compound & symmetry & method & volume [Å3/atom] \\
\hline
tetragonal FeOsO$_4$ (iron osmium oxide) & #113 & DFT (r2SCAN) & 11 \\
half-Heusler TiPtSb & - & r2SCAN+rVV10 & 20 \\
hexagonal CsLiMgH$_4$ (cesium lithium magnesium hydride) & #174 & DFT (r2SCAN) & 17 \\
tetragonal Cu$_2$ZnCr$_8$TiS$_{16}$ & #115 & DFT (r2SCAN) & 18 \\
rhombohedral NbMn$_2$C$_2$ (niobium manganese carbide) & #166 & DFT (r2SCAN) & 11 \\
triclinic ZnSc$_2$CrO$_6$ (zinc scandium chromium oxide) & #1 & r2SCAN+U & 11 \\
La2Ni2Te5 & C2/m & r2SCAN+rVV10 & 27 \\
orthorhombic RbSrNbO$_4$ (rubidium strontium niobium oxide) & #19 & DFT (r2SCAN) & 17 \\
monoclinic BaSiAs$_2$S$_6$ & #14 & DFT (r2SCAN) & 27 \\
cubic ScFeIr$_2$ intermetallic & #225 & DFT (r2SCAN) & 15 \\
Ca2MgO3 & Imm2 & DFT (r2SCAN) & 13 \\
triclinic ZnGeSiO$_5$ & #1 & DFT (r2SCAN) & 11 \\